Calculated properties

Li7MgCu4Ge4 [P-43m] by GGA-PBEsol → net spin moment 0.00 μB per atom
Mg8ZnV6O24 [I-4] by HSE → net spin moment 0.00 μB per atom